{"compound": "AgMnIO6", "space_group": "P312", "method": "r2SCAN+U", "calculated density [g/cm3]": 5.63, "decomposition energy (negative if stable) [meV/atom]": -16}